PBEsol+DMFT predicts that CoCrGe in P6_3/mmc has a largest lasting moment of a d shell in the paramagnet of 2.198 μB and a largest instantaneous moment of a d shell of 2.811 μB. PBEsol+DMFT gives La3Ni2O6 (La326) in I4/mmm (+2.4% (001) biaxial strain) a largest lasting moment of a d shell in the paramagnet of 1.451 μB and a largest instantaneous moment of a d shell of 1.635 μB. PBEsol+DMFT gives NiPd3Fe4 in I4/mmm a largest lasting moment of a d shell in the paramagnet of 2.588 μB and a largest instantaneous moment of a d shell of 2.794 μB. PBEsol+DMFT gives Pd3CuSr2P4 in P-4m2 (+1.5% (001) biaxial strain) a largest lasting moment of a d shell in the paramagnet of 0.033 μB, a largest instantaneous moment of a d shell of 0.800 μB and a mass enhancement of the quasiparticles of 1.017. PBEsol+DMFT predicts that RuTa15 in Pm-3m has a largest lasting moment of a d shell in the paramagnet of 0.082 μB, a largest instantaneous moment of a d shell of 1.524 μB and a mass enhancement of the quasiparticles of 1.005. PBEsol+DMFT predicts that Ga4Au3NiCa2 in P-4m2 (+1.2% (100) biaxial strain) has a largest lasting moment of a d shell in the paramagnet of 0.099 μB, a largest instantaneous moment of a d shell of 0.970 μB and a mass enhancement of the quasiparticles of 1.099. PBEsol+DMFT predicts that NaMnO2 in P-1 has a largest lasting moment of a d shell in the paramagnet of 3.891 μB and a largest instantaneous moment of a d shell of 3.970 μB. PBEsol+DMFT gives TiMn2ZnO6 in R3 (-0.75% (0001) biaxial strain) a largest lasting moment of a d shell in the paramagnet of 4.775 μB and a largest instantaneous moment of a d shell of 4.798 μB. PBEsol+DMFT predicts that Mn3BeTe4 in P-4m2 has a largest lasting moment of a d shell in the paramagnet of 4.798 μB and a largest instantaneous moment of a d shell of 4.819 μB. PBEsol+DMFT gives Sn2InCo9 in P4/mmm a largest lasting moment of a d shell in the paramagnet of 1.008 μB, a largest instantaneous moment of a d shell of 1.626 μB and a mass enhancement of the quasiparticles of 2.679. PBEsol+DMFT predicts that PtTiSe2Te2 in P3m1 has a largest lasting moment of a d shell in the paramagnet of 0.131 μB, a largest instantaneous moment of a d shell of 1.505 μB and a mass enhancement of the quasiparticles of 1.144. PBEsol+DMFT predicts that Al2Fe7 in P-3m1 (at a pressure of 2.5 GPa) has a largest lasting moment of a d shell in the paramagnet of 2.196 μB and a largest instantaneous moment of a d shell of 2.524 μB.